Compound	Space group	Functional	Remark	Mixing enthalpy with respect to Amm2 HgMg3Te4 and Amm2 HgMg3Se4 [meV per atom]
HgMg3TeSe3	Amm2	HSE06	doubtful: it includes the strain energy of another functional's geometry	1.272